| Compound | Space group | Case | Method | Relative coherence contribution to the lattice thermal conductivity at 200 K (BTE, machine-learned potential) [%] | Relative contribution of four-phonon processes to the scattering of heat-carrying modes at 200 K, from the Boltzmann transport equation with a machine-learned potential [%] | MFP below which phonons contribute 50% of κ_lat at 200 K (ML potential, BTE) [nm] |
|---|---|---|---|---|---|---|
| Cu1 Rb3 Se4 Ti1 | P2/c, #13 | temperature: 200 | Boltzmann equation in PET-OMAD, on a structure that the potential relaxed and DFT didn't | 38 | 16 | 2.5 |